First-principles data

Task: estimate the r2SCAN meta-GGA result for SrMgPF (Pnma).
Answer: density 3.20 g/cm³, energy above competing phases 143 meV/atom and cohesive energy 4.11 eV/atom

Q: What does r2SCAN+rVV10 give for LaAlSiS5 (Fmmm)?
A: The computed least direct gap is 2.83 eV.

Q: What does r2SCAN+U+rVV10 give for FeSeF7 (P21)?
A: The formation energy is -2.16 eV/atom.

Task: estimate the r2SCAN meta-GGA result for MgMn22B6 (Fm-3m).
Answer: density 6.67 g/cm³, cohesive energy 3.93 eV/atom and states at Fermi level 0.53 per eV per atom